First-principles data

r2SCAN predicts that the (011̄5) surface plane of LuHf₂N₂ (space group R3̄m) has a work function of 3.42 eV.

PBEsol gives Zr₄Ti₃Ge₂C₆ (space group P6₃/mmc) a G-modulus of 132 GPa and an E of 323 GPa.